Within DFT (LDA), ordered PbSe₀.₅S₀.₂₅Te₀.₂₅ (space group Cm, no. 8) (remark: doubtful: it includes the strain energy of another functional's geometry) is found to have a mixing energy relative to Pb₄S₃Te and Pb₄Se₃Te in the C2/m structure of 1.113 meV/atom.